r2SCAN+rVV10 run on Na2ScBr4F (P4/mmm) finished: magnetic moment per atom = 0.00 μ_B/atom
DFT-PBE run on MgPdAuIn (P4/nmm) finished: magnetic moment per atom = 0.00 μ_B/atom
DFT-r2SCAN run on MgSiO3 (C2221) finished: magnetic moment per atom = 0.00 μ_B/atom
DFT (LDA) run on MgNiSi (Pnma) finished: magnetic moment per atom = 0.00 μ_B/atom